Rb₂FeCl₅ in P4/mmm by r2SCAN+U -> energetic preference for ferromagnetism over the lowest-lying alternative ordering -106 meV per magnetic atom
potassium hexafluoroprotactinate(V) (KPaF₆) in P3̄1c by DFT (r2SCAN) -> enthalpy of formation -3.8 eV atom⁻¹
Ce6CoBi2 in P21/c by DFT (r2SCAN) -> volume 32 Å³ per atom
manganese pyrovanadate (Mn₂V₂O₇) in Fdd2 by DFT (r2SCAN) -> magnetization M 0.0 μB per atom
WC-type osmium monoboride by DFT (r2SCAN) -> magnetization M 0.0 μB per atom
KBa₂Te₃ in C2/m by r2SCAN+rVV10 -> magnetization M 0.0 μB per atom
Na₂MgMn₃Cl₁₁ in Cm by r2SCAN+U -> enthalpy of formation -1.7 eV atom⁻¹
clinopyroxene MgFeSi₂O₆ in C2/c by r2SCAN+U -> magnetization M 0.0 μB per atom
CsCu₃S₂ in P3̄m1 by HSEsol -> volume 27 Å³ per atom
SnPO4 in C2 by r2SCAN+rVV10 -> enthalpy of formation -2.1 eV atom⁻¹
LiGeP in P6₃mc by hybrid DFT (HSE06) -> calculated minimum direct band gap 2.06 eV
NiMoO₃ in R3c by r2SCAN+U -> maximum spin polarization of the current over all directions 0.0 %, maximal altermagnetic spin-splitting energy 0.00 eV, average altermagnetic spin splitting 0.000 eV, stabilization energy of the best altermagnetic state over the best non-altermagnetic state -10.4 meV per magnetic atom